Computed values

* Au₂Ba in P6/mmm, (112̄2) facet: r²SCAN work function 2.77 eV
* ScH₃ in Fm3̄m: r2SCAN+rVV10 volume 6.6 Å³ per atom